{"formula": "YRhAu2", "sg": "P4/mmm, no. 123", "case": "Sr dopant on an Y site, site fraction 1/8", "xc": "r2SCAN", "remark": "doubtful", "substitution energy [eV]": 1.52}
{"formula": "(11-20)-oriented LiCrSe2 surface", "sg": "R-3m, no. 166", "case": "3.7 Å thick film", "xc": "PBEsol+U+SOC", "largest spin moment on one atom [μB]": 3.474, "largest orbital moment on one atom, in size [μB]": 0.016}
{"formula": "Ge2Sb4S3Te5", "sg": "Cm, no. 8", "case": "Cu dopant on a Ge site (site 2 of 2), site fraction 1/6", "xc": "LDA", "remark": "doubtful", "net spin moment of the cell [μB]": 0.007, "largest spin moment on one atom [μB]": 0.001}
{"formula": "ZrTa2Fe3", "sg": "P4/mmm, no. 123", "xc": "PBEsol", "net moment [μB per atom]": 0.32}
{"formula": "(11-20)-oriented LiBeAs surface", "sg": "P63mc, no. 186", "case": "9.6 Å thick film", "xc": "HSE06", "electron affinity [eV]": 3.06}
{"formula": "Cd6S5Se", "sg": "Cm", "xc": "r2SCAN", "lattice constant a [Å]": 15.46, "lattice constant b [Å]": 4.197, "lattice constant c [Å]": 9.971}
{"formula": "Zr5Ru", "sg": "P4/mmm, no. 123", "xc": "BEEF-vdW", "density of states within about 0.4 eV of the Fermi level [states/eV per atom]": 1.167}
{"formula": "UNi4Zn", "sg": "F-43m, no. 216", "case": "Ga dopant on a Zn site, site fraction 1/4", "xc": "PET-OMat-S (machine-learned potential)", "substitution energy [eV]": -0.16}
{"formula": "MgLa4Ru", "sg": "F-43m, no. 216", "case": "Mn dopant on a Ru site, site fraction 1/4", "xc": "HSE06", "remark": "doubtful: the moment doesn't fit the electron count, so bands are partly filled on this k-mesh", "theoretical gap between filled and empty levels [eV]": 0.000, "net spin moment of the cell [μB]": 2, "largest spin moment on one atom [μB]": 4.330}
{"formula": "SrCa2LaIr", "sg": "P4/mmm, no. 123", "case": "neutral Ca antisite on the Sr site, supercell of 30 atoms", "xc": "vdW-DF", "density of states within about 0.4 eV of the Fermi level [states/eV per atom]": 0.691}
{"formula": "ZrPd4Al3", "sg": "R-3m", "case": "(10-10) surface, 3.8 Å film", "xc": "HSEsol", "remark": "doubtful: it includes the strain energy of another functional's geometry", "surface energy [J/m²]": 1.83}
{"formula": "(100)-oriented Sr3Cr2O8 surface", "sg": "C2, no. 5", "case": "8.6 Å thick film", "xc": "PBEsol", "density of states within about 0.2 eV of the Fermi level [states/eV per atom]": 0.563, "spin polarisation near the Fermi level [%]": 99.65, "largest spin moment on one atom [μB]": 1.116}
{"formula": "Ti3AuAl2", "sg": "P4/mmm, no. 123", "case": "neutral H in an interstitial position, 24-atom supercell, referenced to the pure elements", "xc": "HSE06", "remark": "doubtful: it includes the strain energy of another functional's geometry", "defect formation energy [eV]": -0.26}
{"formula": "Ta2NbCN2", "sg": "P3m1", "case": "P substituting for N (next to 6 Ta), 1 in 8", "xc": "r2SCAN", "lattice constant a [Å]": 3.018, "lattice constant c [Å]": 8.730, "mean distance from the doped site to its 6 nearest neighbours [Å]": 2.370, "change in volume per atom [%]": 4.200}
{"formula": "(101)-oriented Sr2PdGa10 surface", "sg": "I4/mmm, no. 139", "case": "8.6 Å thick film", "xc": "r2SCAN", "surface energy [J/m²]": 0.90}
{"formula": "Ti3V2C5", "case": "film, in (010) orientation,, around 8 angstroms thick, outermost titanium swapped out for tantalum", "xc": "LDA", "density of states within about 0.2 eV of the Fermi level [states/eV per atom]": 0.405}